Calculated properties

hybrid DFT (HSE06) predicts that the (100) surface of W5Mo4 in I4/mmm (14.1 Å film) has a vacuum work function of 3.96 eV. DFT (LDA) predicts that PdPtF$_8$ in Imm2, orthorhombic (remark: doubtful: it relaxed to a cell whose proportions differ from the given one's by over 8%) has a directionally averaged hole effective mass (harmonic mean) of 2.399 m_e and a ΔE$_{mix}$ vs. I41md PdF$_4$ and I41md PtF$_4$ of -12.05 meV atom⁻¹. PBEsol+D3 gives ordered Mg$_{0.75}$Hg$_{0.25}$Se in P-43m, cubic a directionally averaged hole effective mass (harmonic mean) of 0.366 m_e. GW (G0W0@PBE) predicts that CsRbAuCl(11-20) surface in R3m, rhombohedral (9.6 Å thick) (remark: doubtful) has a calculated band gap E$_g$ of 5.35 eV. revPBE0 predicts that Fe at the Si position in monoclinic Cu$_2$SiS$_3$ (1-in-6 replacement) has a calculated energy gap between occupied and unoccupied states of 0.000 eV, a total spin moment m$_s$ of the cell of 4 μ_B and a maximum atom-resolved spin moment of 3.761 μ_B. r2SCAN+D3(BJ) gives As substituting for Se (next to 3 Ta) in HfTaS2Se2 in Cm (1 in 12) a substitution energy E$_{sub}$ of 1.15 eV. DFT-PBEsol predicts that a neutral interstitial H atom in Zr$_2$TiC$_3$ in I4/mmm, tetragonal (30-atom simulation cell) has a DOS near E$_F$ (about ±0.4 eV) of 0.178 states/eV per atom. MACE-MPA-0 (machine-learned potential) gives the neutral Mg vacancy (12-fold site) in Mg$_8$LaZn$_4$ in I4/mmm, tetragonal (52 atoms per supercell, pure elements as reference) a defect formation enthalpy ΔH$_f$ of 0.90 eV. DFT (r2SCAN) gives Ga$_3$Fe$_5$N in I4mm, tetragonal a magnetic moment of 1.08 μB/atom. PET-MAD-S 1.6 (machine-learned potential) gives CsCuF$_3$ in I4/mcm, tetragonal an incompressibility of 40 GPa. DFT-PBEsol gives Ti5Ru4Ga in P4/mmm a DOS near E$_F$ (about ±0.4 eV) of 0.587 states/eV per atom. MACE-MPA-0 (machine-learned potential) predicts that Ti$_4$Ir$_2$Co in R-3m, rhombohedral has a lowest zone-center optical phonon frequency (negative if imaginary) of 90.17 1/cm. DFT (r2SCAN) predicts that SnC in P2/m, monoclinic has a calculated band gap E$_g$ of 0.00 eV. DFT (LDA) predicts that La$_3$NiSi$_3$(010) surface in Imm2, orthorhombic (10.8 Å thick) has a DOS near E$_F$ (about ±0.2 eV) of 0.981 states/eV per atom. DFT (r2SCAN) gives Ni substituting for Pd in Pd2Cu3 in C2/m (1 in 12) an a-axis lattice constant of 8.215 Å, a lattice parameter b of 3.730 Å, a c-axis length of 5.821 Å, an average distance from the impurity site to the 12 nearest atoms of 2.583 Å and a ΔV$_{atom}$/V$_{atom}$ of -1.216 %. DFT (LDA) predicts that a neutral H vacancy in YHBr2 in R3m (28-atom cell, from the pure elements) (remark: doubtful: it includes the strain energy of another functional's geometry) has a defect formation enthalpy ΔH$_f$ of 1.38 eV.